Simulation summary

| Crystal | Symmetry | Theory | Density [g/cm³] | Energy above competing phases [meV/atom] | Cohesive energy [eV/atom] | States at Fermi level [per eV per atom] |
|---|---|---|---|---|---|---|
| zirconium titanium carbide (ZrTiC) | F-43m | DFT-r2SCAN | 5.38 | 52 | 6.69 | 0.32 |